Calculated properties

crystal  symmetry  functional  result
LaSc4Si4  P212121  DFT (r2SCAN)  formation energy -0.81 eV per atom
C6H13Cl2CoN5O4  P-1  hybrid DFT (HSE06)  computed band gap 3.04 eV
orthorhombic BaCu2Zn2As3  #63  DFT (r2SCAN)  nearest neighbours (Cu–As) 2.45 Å; nearest neighbours (Zn–As) 2.49 Å; nearest neighbours (Ba–As) 3.31 Å
orthorhombic CaAgSn2  #63  DFT (r2SCAN)  nearest neighbours (Ag–Sn) 2.90 Å; nearest neighbours (Ca–Sn) 3.22 Å
triclinic KMn2PdBr8  #2  r2SCAN+U+rVV10  distance to the next valence band of its spin 0.07 eV
orthorhombic Gd5Si4  #62  DFT (r2SCAN)  permittivity at 633 nm (ε1) 8.8; permittivity at 633 nm (ε2) 16
orthorhombic YCoGe2  #63  DFT (r2SCAN)  mean interband ε2 from 800 to 2500 nm 22
orthorhombic BaV2O5  #59  r2SCAN+U  shear modulus 38.6 GPa; Young's modulus 97.7 GPa; Poisson ratio 0.26; density 4.56 g/cm³; hydrostatic bulk modulus 56.5 GPa; universal anisotropy index 2.2